Computed values

Compound	Space group	Method	Bulk modulus [GPa]
CsRbSnI6	F-43m, #216	PBEsol	12
SnGe2SeTe2	P3m1, #156	PET-MAD-S 1.6 (machine-learned potential)	28
YLuSc2O6	R3	SevenNet-0 (machine-learned potential)	128
Ti4N4Cl3Br	Fmm2, #42	PET-OMat-S+D3(BJ) (machine-learned potential)	48